Simulation summary

* TaYGe in P4/nmm, no. 129, antimony at the germanium position (SbGe), substitution level 1/8: OFR2 (remark: doubtful: it includes the strain energy of another functional's geometry) substitutional energy 0.1 eV
* Zn2AuCa in Cmcm, no. 63: HSEsol calculated band gap 0.0 eV